Computed values

- adsorbate-free Mo(110), surface Mo atom (bonded to 10 Mo, and to C of the adsorbate; level with the adsorbate-free surface's top heavy atom; one of 2 alike) beside intact adsorbed thiophene, coverage 0.89 × 10¹⁴ cm⁻²: r²SCAN+rVV10 (remark: at best metastable, as a reacted form is lower) smallest bonded Mo–Mo distance 2.66 Å, d_max(Mo–Mo) 3.16 Å, d(Mo–C_ads) 2.41 Å